1. m-O2Zr, F-Y pair (F_O–Y_Zr), charge +1, spin 1/2, on the O site with 3 Zr at a mean 2.09 Å, about C1 symmetry, nucleus: Zr with 7 O at 2.06 to 2.27 Å, 4.3 Å from the atom with the most spin: HSE06 (remark: the isotropic part is numerically unsure by about 3 MHz; the isotropic part lacks core polarization) isotropic component of the ⁹¹Zr hyperfine tensor -1.50 MHz